Computed values

formula & symmetry & method & min. optical phonon freq. at Γ (imag. as negative) [cm⁻¹] \\
\hline
monoclinic Mg$_4$CuGaO$_6$ & No. 10 & SevenNet-l3i5 (machine-learned potential) & 54.60 \\